GGA-PBEsol predicts that adsorbed S* on the (110) facet of Mo in Im3̄m (S line density of one atom per 8.1 Å of ledge, unreconstructed vicinal (5 4 1̄) face with ledges along [11̄1] and terraces 11.5 Å across) (remark: the same calculation in r2SCAN+rVV10 missed its lab check) has a terrace-to-step segregation energy (lowest-energy site on each, positive for enrichment at steps) of -0.09 eV, a ΔE_step per unit step length (S, terrace → step) of 12 meV/Å, a dilute-limit Boltzmann estimate of log10(best step site occupancy/best terrace site occupancy) at 25 °C of -1.6, a dilute-limit Boltzmann estimate of log10(best step site occupancy/best terrace site occupancy) at 200 °C of -1.0 and a dilute-limit Boltzmann estimate of log10(best step site occupancy/best terrace site occupancy) at 400 °C of -0.7.

GGA-PBEsol predicts that the Sn solute atom at the (110) surface of W in Im3̄m (Sn line density of one atom per 8.2 Å of ledge, unreconstructed vicinal (5 4 1̄) face with ledges along [11̄1] and terraces 11.6 Å across) (remark: the same calculation in r2SCAN+rVV10 missed its lab check) has a terrace-to-step segregation energy (lowest-energy site on each, positive for enrichment at steps) of 0.43 eV, a ΔE_step per unit step length (Sn, terrace → step) of -52 meV/Å, a dilute-limit Boltzmann estimate of log10(best step site occupancy/best terrace site occupancy) at 25 °C of 7.3, a dilute-limit Boltzmann estimate of log10(best step site occupancy/best terrace site occupancy) at 200 °C of 4.6 and a dilute-limit Boltzmann estimate of log10(best step site occupancy/best terrace site occupancy) at 400 °C of 3.2.

GGA-PBEsol predicts that adsorbed atomic P on the (111) surface of Cu in Fm-3m (unreconstructed, with the B step (close-packed, with a triangular microfacet), on the vicinal (332) surface with terraces 11.7 Å wide, one P per 7.6 Å of step) (remark: the same calculation in r2SCAN+rVV10 missed its lab check) has a terrace-to-step segregation energy (lowest-energy site on each, positive for enrichment at steps) of 0.79 eV, a ΔE_step per unit step length (P, terrace → step) of -105 meV/Å, a dilute-limit Boltzmann estimate of log10(best step site occupancy/best terrace site occupancy) at 25 °C of 13.4, a dilute-limit Boltzmann estimate of log10(best step site occupancy/best terrace site occupancy) at 200 °C of 8.5 and a dilute-limit Boltzmann estimate of log10(best step site occupancy/best terrace site occupancy) at 400 °C of 5.9.

r2SCAN+rVV10 on rescaled PBEsol geometries gives adsorbed Cu* on the (100) facet of TiN in Fm3̄m (Cu line density of one atom per 8.4 Å of ledge, unreconstructed vicinal (501) face with ledges along [010] and terraces 10.5 Å across) (remark: this method missed its lab check) a terrace-to-step segregation energy (lowest-energy site on each, positive for enrichment at steps) of 1.28 eV, a ΔE_step per unit step length (Cu, terrace → step) of -152 meV/Å, a dilute-limit Boltzmann estimate of log10(best step site occupancy/best terrace site occupancy) at 25 °C of 21.7, a dilute-limit Boltzmann estimate of log10(best step site occupancy/best terrace site occupancy) at 200 °C of 13.7 and a dilute-limit Boltzmann estimate of log10(best step site occupancy/best terrace site occupancy) at 400 °C of 9.6.

RPBE on rescaled PBEsol geometries predicts that adsorbed I* on the (0001) facet of Ru in P6₃/mmc ((011̄9) vicinal surface, no reconstruction, A/B step alternation, avg. terrace width 10.5 Å, B step (close-packed edge, triangular microfacet), 1 I per 8.1 Å of step length) (remark: the same calculation in r2SCAN+rVV10 missed its lab check) has a terrace-to-step segregation energy (lowest-energy site on each, positive for enrichment at steps) of 0.20 eV, a ΔE_step per unit step length (I, terrace → step) of -24 meV/Å, a dilute-limit Boltzmann estimate of log10(best step site occupancy/best terrace site occupancy) at 25 °C of 3.3, a dilute-limit Boltzmann estimate of log10(best step site occupancy/best terrace site occupancy) at 200 °C of 2.1 and a dilute-limit Boltzmann estimate of log10(best step site occupancy/best terrace site occupancy) at 400 °C of 1.5.